Calculated properties

amorphous SiO2 with 4.1 OH per nm², carrying the product of O-H* + Mo(C6H6)2 → O-Mo(C6H6)(C6H6·H)*, H2 adsorbed, 1.45 nm² supercell, gas pressure 10 Pa; transition-state theory on HSE06-D3(BJ)//r2SCAN+rVV10 (remark: not checked against measurements; one patch of a glass that a learned potential made; the precursor's own reaction is doubtful; the slab has a lower form); log₁₀ of the equilibrium fractional surface coverage of the undissociated molecule at 250 °C, reactions excluded: -7.9
clean W(110), (cyclopentadienyl)tris(dimethylamido)hafnium adsorbed on a full inhibitor layer of diethyl sulfide (bound by Et2S → C2H5S* + C2H5*; 2.7 per nm²), less one molecule per cell,, 1.48 nm² supercell, gas pressure 10 Pa; transition-state theory on r2SCAN+rVV10 (remark: not checked against measurements; the inhibitors move aside, over an unknown barrier; with estimated vibrations); log₁₀ of the equilibrium fractional surface coverage of the undissociated molecule at 250 °C, reactions excluded: -8.6
amorphous Al2O3 with 7.2 OH per nm², MoOCl4 adsorbed on a full inhibitor layer of butylphosphonic acid (bound by BuPO3H2 + OH* → PC4H10O3* + H2O; 5.4 per nm²), 1.11 nm² cell, gas at 10 Pa; transition-state theory on rev-vdW-DF2//r2SCAN+rVV10 (remark: not checked against measurements; one patch of a glass that a learned potential made; the reference layer relaxed to a lower form; the slab has a lower form; with estimated vibrations); log₁₀ of the equilibrium fractional surface coverage of the undissociated molecule at 400 °C, reactions excluded: -10.3
a-Si3N4 with 4.3 NH2/nm² and 4.3 NH/nm², H2O adsorbed on a full inhibitor layer of acetic acid (bound by AcOH + NH2* → C2H3O2* + NH3; 4.3 per nm²), 1.16 nm² supercell, gas pressure 10 Pa; transition-state theory on ωB97M-V//r2SCAN+rVV10 (remark: r2SCAN+rVV10 missed its lab check on layers' densities and losses; one patch of a glass that a learned potential made; the slab has a lower form); log₁₀ of the equilibrium fractional surface coverage of the undissociated molecule at 250 °C, reactions excluded: -6.4
clean Ru(0001), triethylaluminium adsorbed on a full inhibitor layer of (dimethylamino)trimethylsilane (bound by SiMe3(NMe2) → SiC5H14N* + ½ H2; 1.9 per nm²), less one molecule per cell,, 1.57 nm² supercell, gas pressure 10 Pa; transition-state theory on rev-vdW-DF2//r2SCAN+rVV10 (remark: not checked against measurements; with estimated vibrations); log₁₀ of the equilibrium fractional surface coverage of the undissociated molecule at 250 °C, reactions excluded: 0.0